Computed values

Q: What does WC give for a substitutional Co impurity at the Pd site (CoPd) in PdCuAl2 (space group Fm-3m) (1 in 8) (remark: doubtful: it includes the strain energy of another functional's geometry)?
A: The substitution energy E_sub is 0.64 eV.